Simulation summary

Calculations on Sn$_3$SiGe$_4$ (space group Cm, #8) with r2SCAN+SOC yield a density of states within about 0.2 eV of the Fermi energy of 0.064 states/eV per atom.

With PET-OMat-S (machine-learned potential), we obtain for Au$_6$LiAg (space group Cmmm, #65) a G$_H$ of 23.11 GPa, an isotropic Young's modulus in the Voigt–Reuss–Hill (VRH) scheme of 64.76 GPa, a highest Gamma-point phonon wavenumber of the calculated cell of 261.6 1/cm, a mixing energy relative to Au$_3$Ag and Au$_3$Li in the I4/mmm structure of 1.018 meV per atom, a Poisson's ratio (Voigt–Reuss–Hill average) of 0.401 and a longitudinal wave velocity of the polycrystalline aggregate of 3.006 km s⁻¹.

With TPSSh, we obtain for Tl$_2$MgGeS$_4$ (space group I$\bar{4}$2m, #121) an atomic volume of 24 Å³ per atom.

With PET-OMat-S (machine-learned potential), we obtain for TaGeAs (space group I4mm, #107) an atomic volume of 17 Å³ per atom.